HfTaSe₄ (space group #164), lattice fixed to that of TaPtSe₄ by HSE06+D3(BJ) -> computed band gap 0.0 eV
W₂Pt₄Ni₃ (space group #12), -2.4% axial strain in the [100] direction by r2SCAN -> computed band gap 0.0 eV
HfTa (space group #221) by HSE06 -> computed band gap 0.0 eV
In₄HgTe₃ (space group #65) by PBEsol -> computed band gap 0.0 eV
CoPd₂Zn (space group #99), +1.5% (001) biaxial strain, out-of-plane dimension fixed by HSE06 -> computed band gap 0.0 eV
Sr₂Co₂GeSi (space group #99) by PBEsol -> computed band gap 0.0 eV
Ba5Hf4O13 (space group I4/mmm), -2% uniaxial strain along [001] by SG4 -> computed band gap 3.5 eV
Zr4Pd3Au (space group Pm) by r2SCAN+D3(BJ)-ATM -> computed band gap 0.0 eV